DFT results

Within EAM (force field), monoclinic Co-Pt-Cu compound CoPtCu5 [Cm] (biaxially strained by +2% in the (001) plane) is found to have an average volume per atom of 12.0 Å³ per atom.
Within MACE-MPA-0 (machine-learned potential), tetragonal Ti-Co-Al compound TiCo2Al [P4/mmm] is found to have an elastic modulus C44 of 102.3 GPa and a VRH Poisson's ratio of 0.295.